Nb3Ru6Mn2Fe (space group Immm) / r²SCAN / mean distance from Mn to its 8 nearest neighbours 2.685 Å
TaMoPt2 (space group Cmmm) / r²SCAN / volume 15.6 Å³ per atom
InAl3N4 (space group R3m) / r²SCAN / volume 11.6 Å³ per atom
La5YMo2O12 (space group P1) / HSE (remark: not the ground state) / formation energy -3.08 eV per atom
Sc4AgAl3 (space group I4/mmm) / HISS / calculated band gap 0.00 eV
Dy2Ni2Te (space group P-6m2) / PBEsol+DMFT / largest lasting moment of a d shell in the paramagnet 0.111 μB / largest instantaneous moment of a d shell 1.013 μB / mass enhancement of the quasiparticles 1.217
Au3CuAg2 (space group C2/m) / HSE12s+SOC / density of states within about 0.2 eV of the Fermi level 0.209 states/eV per atom
Mg4ZnS3Se2 (space group Cm) / GGA-PBEsol (remark: doubtful) / hole mass (harmonic mean over directions) 0.576 m_e
KNaO6At2 (space group R3) / HSE / calculated smallest direct gap 2.538 eV
MgPt2Zn3 (space group P6/mmm) / LDA (remark: without LO-TO splitting) / highest zone-center phonon 334 cm⁻¹
Hf2S2SeTe (space group P3m1) / r2SCAN+rVV10 (remark: without LO-TO splitting) / highest zone-center phonon 309 cm⁻¹
Ga2AlP3 (space group Pmm2) / LDA (remark: doubtful: it includes the strain energy of another functional's geometry) / formation energy -0.46 eV per atom